Relaxed structures from a DFT study of Al on C's site next to Al on C's site in C (Fd-3m)

They can include metastable forms, forms that only their symmetry keeps from distorting, and reference structures, such as a clean host or a free molecule. Many lattices were held, and may come from another functional. Learned potentials proposed many of the starting structures, and made any amorphous part.

A supercell with the defect (2 Al and 214 C atoms, charge +1, net moment 1 μB), relaxed in HSE06:
216
Lattice="0 0 10.6793 0 -10.6793 0 10.6793 0 0" pbc="T T T"
C 4.056 -6.726 0.232
C 0.438 -10.242 0.443
C 4.006 -10.24 0.434
C 7.572 -10.242 0.438
C 2.213 -8.464 0.435
C 5.82 -8.49 0.409
C 9.323 -8.476 0.438
C 0.386 -6.727 0.421
C 7.57 -6.676 0.434
C 5.794 -4.883 0.435
C 9.342 -4.897 0.445
C 4.057 -3.056 0.421
C 7.573 -3.107 0.443
C 2.227 -1.332 0.445
C 5.806 -1.313 0.438
C 9.344 -1.334 0.445
C 0.449 -3.118 0.459
Al 2.489 -5.16 0.665
C 3.1 -9.36 1.32
C 6.688 -9.358 1.327
C 10.21 -9.366 1.334
C 1.259 -7.613 1.332
C 4.955 -7.625 1.258
C 8.448 -7.569 1.33
C 6.69 -5.77 1.32
C 10.214 -5.792 1.332
C 8.456 -3.999 1.334
C 4.943 -3.929 1.332
C 3.122 -2.204 1.332
C 6.696 -2.2 1.334
C 10.222 -2.213 1.342
C 1.329 -0.446 1.334
C 4.9 -0.438 1.33
C 8.455 -0.446 1.335
C 1.239 -3.908 1.464
Al 3.735 -6.404 1.962
C 2.214 -10.241 2.226
C 5.788 -10.234 2.22
C 9.333 -10.242 2.225
C 0.402 -8.49 2.224
C 3.993 -8.503 2.214
C 7.564 -8.458 2.22
C 5.833 -6.663 2.214
C 9.332 -6.678 2.226
C 7.571 -4.884 2.225
C 5.82 -3.072 2.224
C 9.338 -3.108 2.23
C 0.438 -1.328 2.23
C 4.008 -1.322 2.226
C 7.573 -1.324 2.225
C 2.011 -6.73 2.272
C 0.405 -4.889 2.253
C 4.06 -4.681 2.273
C 2.219 -3.074 2.253
C 1.311 -9.362 3.118
C 4.896 -9.35 3.117
C 8.448 -9.346 3.115
C 6.68 -7.566 3.117
C 10.213 -7.572 3.12
C 8.45 -5.782 3.117
C 6.692 -3.981 3.117
C 10.204 -3.993 3.139
C 1.324 -2.194 3.139
C 4.902 -2.203 3.12
C 8.454 -2.215 3.119
C 3.112 -0.44 3.117
C 6.677 -0.439 3.115
C 10.224 -0.444 3.12
C 3.036 -7.629 3.177
C 1.265 -5.786 3.157
C 4.96 -5.706 3.177
C 3.116 -3.935 3.157
C 0.433 -10.242 4.012
C 4 -10.234 4.008
C 7.562 -10.232 4.004
C 2.189 -8.491 4.041
C 9.332 -8.458 4.008
C 5.78 -8.45 4.001
C 0.404 -6.674 4.036
C 7.565 -6.67 4.008
C 2.215 -4.885 4.01
C 5.822 -4.859 4.041
C 9.33 -4.892 4.019
C 0.438 -3.108 4.015
C 4.004 -3.073 4.036
C 7.572 -3.102 4.011
C 2.222 -1.32 4.019
C 5.788 -1.323 4.007
C 9.343 -1.333 4.009
C 3.993 -6.663 4.053
C 3.106 -9.358 4.909
C 6.672 -9.342 4.893
C 10.225 -9.347 4.897
C 1.312 -7.567 4.912
C 4.896 -7.566 4.901
C 8.448 -7.565 4.897
C 3.1 -5.77 4.911
C 6.688 -5.776 4.909
C 10.213 -5.785 4.914
C 1.329 -3.999 4.904
C 4.897 -3.982 4.912
C 8.453 -3.998 4.904
C 3.115 -2.203 4.914
C 6.677 -2.215 4.897
C 10.231 -2.221 4.904
C 1.328 -0.444 4.904
C 4.895 -0.439 4.897
C 8.452 -0.443 4.896
C 2.22 -10.243 5.792
C 5.784 -10.231 5.781
C 9.341 -10.237 5.786
C 0.432 -8.461 5.791
C 3.999 -8.457 5.786
C 7.561 -8.454 5.781
C 2.214 -6.675 5.792
C 5.787 -6.669 5.786
C 9.333 -6.675 5.791
C 0.439 -4.894 5.792
C 4.005 -4.884 5.792
C 7.573 -4.889 5.792
C 2.224 -3.109 5.792
C 5.791 -3.102 5.791
C 9.347 -3.113 5.792
C 0.443 -1.338 5.792
C 4.005 -1.324 5.791
C 7.567 -1.332 5.786
C 1.328 -9.355 6.671
C 4.894 -9.345 6.669
C 8.452 -9.346 6.672
C 3.11 -7.566 6.672
C 6.675 -7.564 6.669
C 10.225 -7.568 6.674
C 1.328 -5.784 6.679
C 4.896 -5.779 6.672
C 8.455 -5.784 6.675
C 3.114 -3.998 6.679
C 6.685 -3.998 6.671
C 10.236 -4.005 6.683
C 1.335 -2.227 6.683
C 4.898 -2.215 6.674
C 8.458 -2.223 6.677
C 3.114 -0.446 6.675
C 6.676 -0.442 6.672
C 10.233 -0.449 6.677
C 2.219 -8.471 7.548
C 5.801 -4.889 7.548
C 0.442 -10.243 7.565
C 4.005 -10.241 7.553
C 7.566 -10.236 7.56
C 5.787 -8.456 7.552
C 9.341 -8.459 7.561
C 0.436 -6.681 7.558
C 4.004 -6.674 7.557
C 7.571 -6.675 7.553
C 2.225 -4.895 7.567
C 9.343 -4.898 7.564
C 0.452 -3.122 7.577
C 4.011 -3.106 7.558
C 7.573 -3.112 7.565
C 2.228 -1.334 7.564
C 5.79 -1.332 7.561
C 9.348 -1.339 7.567
C 3.114 -9.363 8.432
C 10.229 -9.355 8.45
C 6.676 -9.346 8.445
C 1.325 -7.591 8.426
C 4.899 -7.569 8.435
C 8.452 -7.569 8.444
C 3.113 -5.783 8.446
C 6.693 -5.783 8.432
C 10.224 -5.789 8.447
C 4.92 -3.994 8.426
C 3.119 -2.214 8.447
C 6.685 -2.22 8.449
C 4.899 -0.442 8.444
C 1.347 -4.017 8.472
C 8.462 -4.004 8.455
C 10.24 -2.231 8.46
C 1.334 -0.452 8.455
C 8.458 -0.448 8.451
C 2.223 -10.241 9.337
C 5.792 -10.24 9.331
C 9.345 -10.243 9.34
C 0.433 -8.469 9.335
C 4.004 -8.487 9.303
C 7.57 -8.461 9.331
C 2.203 -6.716 9.303
C 5.817 -6.673 9.303
C 9.334 -6.684 9.336
C 0.444 -4.922 9.35
C 4.045 -4.873 9.303
C 7.572 -4.893 9.337
C 2.251 -3.114 9.35
C 5.799 -3.103 9.335
C 9.354 -3.12 9.349
C 0.45 -1.345 9.349
C 4.014 -1.325 9.336
C 7.573 -1.335 9.34
C 1.327 -9.354 10.226
C 4.897 -9.36 10.211
C 8.449 -9.356 10.228
C 3.111 -7.609 10.163
C 6.69 -7.566 10.211
C 10.194 -7.599 10.227
C 1.246 -5.908 10.18
C 4.939 -5.781 10.163
C 8.455 -5.786 10.227
C 6.684 -3.997 10.226
C 10.242 -4.017 10.242
C 3.238 -3.915 10.181
C 1.347 -2.232 10.242
C 4.929 -2.185 10.227
C 8.462 -2.226 10.232
C 10.235 -0.452 10.233
C 3.116 -0.445 10.227
C 6.687 -0.44 10.228
